When BiSbIn₂O₆ in Pmn2₁ is calculated with HSE12, the conduction-band effective mass is 0.64 m₀.

We ran G0W0+BSE on TiNa₃F₇ in R3m and found that its binding energy of the lowest zero-momentum exciton is 3.670 eV, its EX (lowest bright state) is 5.619 eV and its refractive index n at 589 nm with electron-hole interaction is 1.435.